crystal, system, method, remark, result
bilayer of α-In2Se3-type Al2Te3 (fourfold side down) sliding from AbBcA BcCaB to AbBcA CaAbC stacking, "stacking notation starts at the bottom, capitals mark anions", DFT (LDA), "not checked against measurements; rough, as the gap is nearly or fully closed", "electrostatic potential step change (top − bottom, in vacuum) 27.1 mV; 2D ferroelectric polarization (half the magnitude of the out-of-plane dipole change per area on switching) 0.120 pC/m; peak interlayer shear stress (out of AbBcA BcCaB stacking) 381 MPa"
bilayer of GaSe-type GaInS2 (S-In-Ga-S from the bottom) on GaSe sliding from AbbA BccB to AbbA CaaC stacking, "atomic planes listed from the bottom, A/B/C for anions, layers strained to share one in-plane unit cell", HSE06-D3(BJ) on r²SCAN+rVV10 geometries, not checked against measurements, "electrostatic potential step change (top − bottom, in vacuum) 8.3 mV; 2D ferroelectric polarization (half the magnitude of the out-of-plane dipole change per area on switching) 0.037 pC/m"
a bilayer of WSiGeN4 (N-Ge-N-W-N-Si-N from the bottom) on MoSi2N4 sliding from AbBcBbA BaAcAaB to AbBcBbA CbBaBbC stacking, "sites lettered from the bottom, anions in capitals, strained to a common lattice", HSE06-D3(BJ) on r²SCAN+rVV10 geometries, not checked against measurements, "electrostatic potential step change (top − bottom, in vacuum) -81.7 mV; 2D ferroelectric polarization (half the magnitude of the out-of-plane dipole change per area on switching) 0.362 pC/m"